Simulation summary

Compound, Space group, experiment, Functional, Formation energy from the elements [eV per atom]
Cs₂Te₃, "Cmc2₁, #36", -, r2SCAN, -0.92
Hf₃AlC, "Cmcm, #63", -, r2SCAN, -0.68
Ta₄GeB, "P4/mcc, #124", -, r2SCAN, -0.52
La₃In₅O₁₂, "Ia3̄d, #230", -, r2SCAN, -2.52
strontium thioaluminate, "Cccm, #66", -, r2SCAN+rVV10, -1.70
HfIn4C4, P-3m1, -, PBEsol, 0.65
VFe₂AlB₄, "Pmmm, #47", -, r2SCAN, -0.49
VNiAs, Pnma, -, r2SCAN, -0.50
WC-type niobium(III) nitride, -, NbN (phase not stated): formation enthalpy -235.1 kJ/mol (298 K), r2SCAN, -1.33
germanium(IV) selenide, "P3̄m1, #164", "GeSe2 (phase not stated): formation enthalpy -93.2 kJ/mol (single crystal, 298.15 K, mean of two discrepant calorimetric methods, uncertainty 12 kJ/mol, fluorine combustion)", optB86b-vdW, -0.14
Al₂(CN₂)C, "P4̄m2, #115", -, r2SCAN, -0.38
YFeSi, "P4/nmm, #129", -, revTPSS, -0.69